Computed values

[PET-OMAD-S+D3(BJ) (machine-learned potential)] MgHgZnS3 (P3m1): formation energy = -0.84 eV per atom
[rSCAN] Pb3Ge5 (R3m), fixed Sn3Ge5 cell: density of states within about 0.2 eV of the Fermi level = 0.190 states/eV per atom
[r2SCAN+SOC] Ti5NbRh2 (P-4m2): volume = 15.9 Å³ per atom
[MACE-MPA-0 (machine-learned potential)] In4Al2N3Sb3 (P3m1): lowest optical phonon at the zone centre (negative if imaginary) = 17.39 cm⁻¹
[HSE06] SrCuSi (I41md): lowest optical phonon at the zone centre (negative if imaginary) = 100.7 cm⁻¹
[PET-MAD-S 1.6 (machine-learned potential)] VAgGa (P4/nmm): bulk modulus = 113 GPa
[TASK] Na2PbSe2 (P-3m1): mean electron effective mass = 0.36 electron masses
[SevenNet-0+D3(BJ) (machine-learned potential)] ZnAlAsSe (R3m): elastic constant C44 = 22.43 GPa, Poisson's ratio (Hill average) = 0.331, longitudinal speed of sound in a polycrystal = 4.745 km/s, transverse speed of sound in a polycrystal = 2.386 km/s, elastic Debye temperature = 281.6 K
[PBEsol] Nb3Mo2WB6 (C2): lowest optical phonon at the zone centre (negative if imaginary) = 162.5 cm⁻¹
[HSE03] ZrIrIn5 (P4/mmm): calculated band gap = 0.00 eV
[PBEsol] chalcopyrite MgSiN2 (I-42d): volume = 10.6 Å³ per atom
[r2SCAN] Ba2SrMgS4 (Cmmm) (remark: doubtful): mean electron effective mass = 0.47 electron masses
[r2SCAN] LaNiGa5 (P4/mmm): density = 6.926 g/cm³, mean distance to the nearest neighbour = 2.669 Å, lattice constant a = 4.326 Å, lattice constant c = 6.998 Å, mean distance from the Ni site to its 8 nearest neighbours = 2.514 Å
[r2SCAN] Ba5AsP7 (Cm): formation energy = -1.02 eV per atom
[PBE0] RbKZn2Sb2 (P-3m1): calculated smallest direct gap = 1.903 eV
[PBEsol] W3MoAl2C2 (P3m1): density of states within about 0.2 eV of the Fermi level = 0.575 states/eV per atom, shear modulus (Hill average) = 115.9 GPa, Young's modulus (Hill average) = 295.5 GPa, elastic constant C11 = 337.5 GPa, elastic constant C12 = 101.2 GPa, elastic constant C13 = 186.1 GPa
[LDA] PbCd2SeS2 (Cm) (remark: doubtful: it includes the strain energy of another functional's geometry): energy of mixing from PbCd2S3 and PbCd2Se3 in the Imm2 structure = -2.035 meV/atom
[PET-OMat-S (machine-learned potential)] AgMn2AlO4 (I-42m) (remark: not the ground state): elastic constant C44 = 39.90 GPa, highest zone-centre vibration of the computed cell = 687.8 cm⁻¹, Poisson's ratio (Hill average) = 0.375
[HSE06] GeSiN2O (Cm), +1% biaxial strain in the (001) plane: calculated smallest direct gap = 5.427 eV
[HLE16] Sr2Pb (Fm-3m): mean electron effective mass = 0.16 electron masses
[HSE06] BaSrAg2Sb2 (P-3m1): calculated smallest direct gap = 0.977 eV
[HSE06] Ir4Ga3Zn (P4/mmm): density of states within about 0.2 eV of the Fermi level = 0.129 states/eV per atom
[HSE06] Rh5Zn (P4/mmm): calculated band gap = 0.00 eV
[PET-MAD-S 1.6 (machine-learned potential)] InSnIBr2 (C2/m): formation energy = -0.82 eV per atom